Formula; Symmetry; Case; Theory; Remark; Result
VPd3; Pm-3m, cubic; +1.5% [111] uniaxial strain; MEAM (force field); not the ground state; lowest optical phonon at the zone centre (negative if imaginary) 139.6 cm⁻¹
Cs2MgH4; I4/mmm, tetragonal; +2.4% biaxial (100) strain at constant perpendicular cell length; r2SCAN meta-GGA; -; calculated band gap 3.4 eV